At the r²SCAN+rVV10 level, Tl2B2Se7 in C2/c shows a calculated smallest direct gap of 1.53 eV and a calculated fundamental gap including spin–orbit effects of 1.44 eV.
At the DFT-r2SCAN level, LiBi2PaO6 in #14 shows a calculated smallest direct gap of 3.39 eV and a calculated fundamental gap including spin–orbit effects of 3.06 eV.
According to DFT-HSE06, Sr2ScMoO6 in P21/c has a calculated smallest direct gap of 1.21 eV.
According to r²SCAN+rVV10, K6HgS4 in #186 has a calculated smallest direct gap of 2.01 eV and a calculated fundamental gap including spin–orbit effects of 1.99 eV.
At the DFT-HSE06 level, Be2SnSiAs4 in #82 shows a calculated smallest direct gap of 1.69 eV, a calculated fundamental gap including spin–orbit effects of 1.20 eV and a calculated direct band gap with SOC of 1.57 eV.
At the DFT-HSE06 level, TlPu(SO4)2 in #12 shows a calculated smallest direct gap of 3.75 eV.
At the DFT-HSE06 level, Cs2Sc2NpS6 in #12 shows a calculated smallest direct gap of 3.01 eV.
According to DFT-HSE06, CsRbPtF6 in #163 has a calculated smallest direct gap of 5.09 eV, a calculated fundamental gap including spin–orbit effects of 4.79 eV and a calculated direct band gap with SOC of 4.79 eV.